DFT results

Formula & Symmetry & Theory & Remark & Formation enthalpy [eV/atom] \\
\hline
Cd2Zn2Hg2S3Se3 & Cm, No. 8 & AM05 & - & -0.5 \\
Mn2FePd3Ni3 & R32, No. 155 & r²SCAN+rVV10 & not the ground state; doubtful: it includes the strain energy of another functional's geometry & -0.1 \\